{"compound": "N on O's site in amorphous InGaZnO4 of low density (5.24 g/cm³)", "system": "at an O site originally bonded to Ga at 1.80 Å, Ga at 1.87 Å, Zn at 1.95 Å", "method": "HSE06 (relaxed in HSE06)", "remark": "a learned potential made the glass; not checked against measurements, and a related check on crystals missed; one site in one model", "effective correlation energy U [eV]": 0.90}
{"compound": "AlMe3 adsorbed on amorphous HfO2 with 6.7 F per nm²", "system": "coverage 0.84 per nm², intact", "method": "r2SCAN+rVV10", "remark": "not checked against measurements; one small patch, and a learned potential made the glass; counts from the monomer, though the vapour can be largely dimers; the surface is metastable, as it has a lower form", "adsorption energy (negative if bound) [eV]": -1.74}
{"compound": "amorphous InGaZnO_x (In/Ga/Zn molar ratio 5/1/6)", "system": "Zn atom (bonded to 4 O; 3.19 Å from the defect) (the lower in coupling of 2 such) at an O vacancy holding two H (charge 0; as two H on metals; the missing O was bonded to 2 In and 1 Ga; nearest metals Ga at 1.8 Å, In at 2.1 Å, Zn at 3.0 Å, In at 3.2 Å and Zn at 3.4 Å)", "method": "r2SCAN", "remark": "such values missed their lab check; a learned potential made the glass; includes a lasting rearrangement of the glass", "quadrupole coupling C_Q of ⁶⁷Zn [MHz]": -22.9, "field-gradient asymmetry η": 0.10}
{"compound": "alpha-Al₂O₃", "space_group": "R-3c", "system": "Ru at the Al position", "method": "DD-RSH-CAM", "emission width at 300 K (hole capture at charge -1) [eV]": 0.79}
{"compound": "gas-phase reaction In(NMe2)(OH)2 → In(OH)2 + NMe2", "method": "ωB97M(2)//PBE0-D3(BJ)", "remark": "not checked against measurements", "bond dissociation enthalpy at 298 K [kJ/mol]": 230.2}
{"compound": "3 Pd atoms clustered on an α-cristobalite SiO₂(101) surface having 4.9 single surface hydroxyls (one OH per Si) per nm²", "system": "unreacted with the surface", "method": "r2SCAN+rVV10", "remark": "this method missed its lab check; rests on an intact structure that is metastable against reacting with the surface; the flat form isn't level", "energy of the heaped or upright form less the flat-lying form [eV]": -0.08}
{"compound": "TiSi2", "space_group": "Fddd", "system": "Pt on Ti's site at the stacking fault on (001), with a shift of 1/4[110], axes b < a < c", "method": "RPBE on r2SCAN geometries", "remark": "not checked against measurements", "segregation energy (on the site nearest the fault plane, negative if bound) [eV]": -0.248}
{"compound": "(211) twin boundary of C11b WSi₂ with an interstitial H atom", "system": "one solute atom per 0.85 nm²", "method": "PBEsol", "remark": "not checked against measurements", "segregation energy from an interstitial site in bulk WSi2 (negative if bound) (most stable site) [eV]": -0.82}